Simulation summary

MnFeGa [I4mm], (110) surface, 9.2 Å film
functional: HSE06
magnetic moment: 2.13 μB/atom

intermetallic Fe6Co (0001) surface [No. 166], 5.7 Å film
functional: HISS
remark: doubtful: the cells may be in different spin or electronic states, so their differences needn't come from the stated change
magnetic moment: 2.76 μB/atom

Co5Ir7 [Cmmm]
functional: AM05
magnetic moment: 0.53 μB/atom

intermetallic FeCo5 [No. 164]
functional: PBEsol
magnetic moment: 1.85 μB/atom

intermetallic RuCo2Ag [No. 156]
functional: r²SCAN+rVV10
magnetic moment: 0.86 μB/atom

intermetallic WCrFeAl (110) surface [No. 216], 6.2 Å film
functional: HSE06
magnetic moment: 1.16 μB/atom

intermetallic Fe4Pd2Pt3 [No. 42]
functional: r2SCAN
remark: doubtful: the cells may differ in a second way, such as a distortion that only some of them made, so their differences needn't come from the stated change
magnetic moment: 1.62 μB/atom

intermetallic TaNbCrRu (110) surface [No. 99], 4.4 Å film
functional: PBEsol+SOC
magnetic moment: 0.30 μB/atom

intermetallic Ir2RhCo3 (11-20) surface [No. 156], 5.3 Å film
functional: HSE06
magnetic moment: 1.31 μB/atom

Ni4Co2AuIn3 [Pm]
functional: BLYP
magnetic moment: 0.42 μB/atom

intermetallic Sc5Co4Sn (110) surface [No. 123], 6.5 Å film
functional: r2SCAN
remark: doubtful
magnetic moment: 0.22 μB/atom

iron diboride, (10-10) slab, about 10 Å thick
functional: r²SCAN+SOC
magnetic moment: 0.19 μB/atom